Zn4TeSSe2 [P3m1], +2% biaxial strain in the (0001) plane | DFT (r2SCAN) | lattice constant a: 4.117 angstrom | lattice constant c: 39.29 angstrom | ρ: 5.003 g/cm³ | avg. NN distance r_NN: 2.449 angstrom | minimum first-shell coordination distance d_min of Te: 2.582 angstrom | d_max from Te to its first coordination shell: 2.648 angstrom
L12 ScPd3 [Pm-3m, #221] | PBE+SOC | N(E) within ~0.2 eV of E_F: 0.645 states/eV per atom | average v_F: 3.689 10⁵ m/s
Zr8C3N5 [C2/m], C2/m order with 54% unlike pairs | WC (remark: doubtful: it includes the strain energy of another functional's geometry) | formation energy from the elements: -1.79 eV per atom
Li3AlAs2Mo2O14 [P-1, #2], +2.4% uniaxial strain along [001], other dimensions held | DFT-PBE | avg. NN distance r_NN: 1.803 angstrom | minimum first-shell coordination distance d_min of Li: 2.079 angstrom | d_max from Li to its first coordination shell: 2.441 angstrom
Mg3Zn3S5Se [P3m1, #156] | PET-OMAD-S (machine-learned potential) | Voigt–Reuss–Hill shear modulus: 41.20 GPa | aggregate Young's modulus Y (VRH): 106.0 GPa | elastic constant C11: 138.8 GPa | elastic constant C12: 59.14 GPa | elastic constant C13: 49.45 GPa | elastic constant C33: 150.0 GPa
KMoS2 [P-1, #2], +1% uniaxial strain along [100] | DFT-PBEsol | m_e*: 0.57 m_0
MoZrSe4 [P-6m2], +1% biaxial strain in the (0001) plane | DFT (LDA) | strain energy E_s: 2.606 meV/atom | half-trace of the in-plane stress tensor (compression negative): 1.841 GPa
Ge2STe [Pm] | CHGNet 0.3.0 (machine-learned potential) | minimum optical phonon frequency ω_min at the Γ point (imaginary modes negative): -86.08 cm-1
InNa3O2 [Pmmm, #47] | MACE-MPA-0 (machine-learned potential) | Debye temperature from elastic constants: 338.5 K
ordered W0.5Mo0.5Se1.5Te0.5 [P3m1, #156] | HSE06@PBE | calculated min. direct gap: 1.599 eV
PbS, sheet, on the lattice of PbSe | DFT-PBEsol (remark: without LO-TO splitting) | highest phonon wavenumber at q = 0 (without LO–TO splitting): 284 cm-1
B2NAs [P-4m2, #115], +1% biaxial strain in the (110) plane | GFN1-xTB (tight binding) | mean atomic volume: 9.7 Å³/atom
ordered In0.5Al0.5As0.5Sb0.5 [Pm, #6] | SevenNet-0 (machine-learned potential) | formation energy from the elements: -0.24 eV per atom
Sr4GeSeTe4 [R3m, #160] | PW91 | m_e*: 0.27 m_0
MgAgAs-type LuNiSb | DFT (r2SCAN) | minimum optical phonon frequency ω_min at the Γ point (imaginary modes negative): 161.7 cm-1
rock-salt TlBr [Fm-3m, #225], -1.2% uniaxial strain along [001] | GW (G0W0 from LDA) | calculated bandgap: 3.09 eV; vs lab value: unstrained TlBr (CsCl type, Pm-3m): band gap = 2.68 eV (indirect)